Q: What does DFT-r2SCAN give for ordered LiTa0.75Nb0.25O3 in R3?
A: The constant-volume temperature coefficient of the bandgap at 300 K is -0.96 meV/K, the fixed-lattice el-ph contribution to ΔE_g(ZPR) is -664 meV and the fixed-lattice el-ph ΔE_g(300 K) including ZPR is -829 meV.

Task: estimate the DFT-r2SCAN result for olivine-type Mg2SiSe4.
Answer: dE_g/dT due to thermal expansion at 300 K 0.01 meV/K, band gap shift due to zero-point lattice expansion 5 meV and implicit (lattice dilation) shift of E_g at 300 K from its static-lattice value 6 meV

Task: estimate the DFT-r2SCAN result for Ag2Al2Te3Se in C2.
Answer: dE_g/dT due to thermal expansion at 300 K -0.06 meV/K, band gap shift due to zero-point lattice expansion -13 meV and implicit (lattice dilation) shift of E_g at 300 K from its static-lattice value -21 meV

Task: estimate the DFT-r2SCAN result for 6H-ZnS.
Answer: dE_g/dT due to thermal expansion at 300 K -0.09 meV/K, band gap shift due to zero-point lattice expansion -25 meV and implicit (lattice dilation) shift of E_g at 300 K from its static-lattice value -38 meV

Q: What does DFT-r2SCAN give for ordered Mg0.75Cd0.25Se in P-43m?
A: The dE_g/dT at 300 K is -0.76 meV/K, the zero-point renormalisation (ZPR) of E_g is -144 meV, the band gap renormalization at 300 K is -303 meV, the E_g(300 K) − E_g(0 K) is -159 meV and the orientationally averaged clamped-ion permittivity is 4.70.

Task: estimate the DFT-r2SCAN result for AgCu2PS4 in Pmn21.
Answer: dE_g/dT at 300 K -0.44 meV/K, zero-point renormalisation (ZPR) of E_g -129 meV, band gap renormalization at 300 K -200 meV, E_g(300 K) − E_g(0 K) -71 meV and orientationally averaged clamped-ion permittivity 7.80

Q: What does DFT-r2SCAN give for MgZn2O3 in Cc?
A: The dE_g/dT at 300 K is -0.49 meV/K, the zero-point renormalisation (ZPR) of E_g is -321 meV, the band gap renormalization at 300 K is -400 meV, the E_g(300 K) − E_g(0 K) is -79 meV and the orientationally averaged clamped-ion permittivity is 3.70.

Q: What does DFT-r2SCAN give for luzonite-type InGa3P4 in P-43m?
A: The dE_g/dT at 300 K is -0.36 meV/K, the zero-point renormalisation (ZPR) of E_g is -78 meV, the band gap renormalization at 300 K is -146 meV, the E_g(300 K) − E_g(0 K) is -68 meV and the orientationally averaged clamped-ion permittivity is 9.50.